Calculated properties

When rhombohedral Ta₃Ru₈Sn₅ (R-3m, no. 166) is calculated with DFT (r2SCAN), the ρ is 12.42 g cm⁻³, the signed distance to the hull of all other phases (positive above) is 34 meV atom⁻¹, the cohesive energy per atom is 5.92 eV per atom and the D(EF) is 0.41 per eV per atom. We ran DFT (r2SCAN) on monoclinic Na₄CaWN₄ (Cm, no. 8) and found that its shear modulus G is 25 GPa and its modulus of elasticity in tension is 65 GPa. We ran hybrid DFT (HSE06) on monoclinic SrBe(PO₄)(OH) (P2₁/c, no. 14) and found that its computed energy band gap is 7.45 eV. We ran r2SCAN0 on BaCa7Te8F48 (I4mm) and found that its magnetic moment is 0.00 μB/atom. We ran DFT (r2SCAN) on tetragonal NdCdAsO (P4/nmm, no. 129) (remark: 4f moments left out) and found that its magnetic moment is 0.00 μB/atom. We ran r2SCAN+rVV10 on Ag at an interstitial site in tetragonal Li₈Cd₄InSn₂SbTe₁₆ (P-4, no. 81) (remark: may include the filling of a band) and found that its binding energy of an extra silver atom to the host lattice is -0.24 eV. We ran HSEsol on triclinic (NH₄)₃LiSn₄F₁₂ (P1, no. 1) and found that its E_form is -1.61 eV per atom. When hexagonal RaPt₂ (P6/mmm, no. 191) is calculated with r2SCAN+rVV10, the atomic volume is 26.6 A^3/atom. We ran DFT (r2SCAN) on rhombohedral PdBi₃ (R-3m, no. 166) (spin polarisation off) and found that its ρ is 10.42 g cm⁻³, its cohesive energy per atom is 2.85 eV per atom and its D(EF) is 0.344 per eV per atom. We ran DFT (r2SCAN) on monoclinic Ba₃₂Y₁₅AgO₄₈F₁₆ (Cm, no. 8) and found that its magnetic moment is 0.02 μB/atom. When a (001) slab of tetragonal Ti₂Ta₃Ni₁₃Te₂ (P-4m2, no. 115) is calculated with RPBE (remark: on (001), nearest to Ni), the dissociative chemisorption energy of H₂ with fragments on neighbouring sites at the RPBE level is 0.34 eV. We ran DFT (r2SCAN) on monoclinic Sc₂Zr₃C₃O₃ (P2₁/m, no. 11) and found that its ρ is 5.50 g cm⁻³, its signed distance to the hull of all other phases (positive above) is 154 meV atom⁻¹, its cohesive energy per atom is 7.27 eV per atom and its D(EF) is 0.06 per eV per atom. We ran RPBE on a (001) slab of tetragonal FePt₂ (I4/mmm, no. 139) (slab: large) and found that its E_ads(O) from RPBE is 1.88 eV. We ran hybrid DFT (HSE06) on orthorhombic Al₃AsS₃ (Pmn2₁, no. 31) and found that its computed smallest direct gap is 2.43 eV. When cubic YSc₃Pt₄Sb₄ (P-43m, no. 215) is calculated with r2SCAN+rVV10, the E_form is -1.29 eV per atom. We ran r2SCAN+U, scaled to measurement on trigonal CaSiTeO₆ (P312, no. 149) and found that its Mn²⁺ luminescence energy from r2SCAN+U is 2.41 eV. We ran r2SCAN+rVV10 on trigonal Sm₆Ge₃Se₁₄ (P3, no. 143) and found that its shear modulus G is 30 GPa and its modulus of elasticity in tension is 78 GPa. We ran DFT (r2SCAN) on trigonal Ca₄Ta₂O₉ (P-3c1, no. 165) and found that its magnetic moment is 0.00 μB/atom. When a (010) slab of orthorhombic Ni₄GaN (Cmmm, no. 65) is calculated with DFT (r2SCAN), the r2SCAN energy change on adsorption of H₂O without dissociation is -0.21 eV. When orthorhombic ScInF₄ (Cmcm, no. 63) is calculated with DD-r2SCANH with spin-orbit coupling, the excess of the smallest direct bandgap over the fundamental bandgap at the DD-r2SCANH level is 0.07 eV. We ran DFT (r2SCAN) on a (10-14) slab of rhombohedral Cu₃Zn₂Al₃ (R-3m, no. 166) and found that its WF is 4.16 eV. We ran DFT (r2SCAN) on monoclinic KCuU₂V₂O₁₂ (P2₁/c, no. 14) and found that its atomic volume is 18.2 A^3/atom. When tetragonal Mg₂Ni₃Al₂ (I4/mmm, no. 139) is calculated with DFT (r2SCAN), the shear modulus G is 59 GPa and the modulus of elasticity in tension is 148 GPa. When a (012) slab of triclinic K₃Na₃LiAl₃Ge₂O₁₂ (P1, no. 1) is calculated with DFT (r2SCAN) (remark: may be polar), the E_surf is 0.90 J/m^2.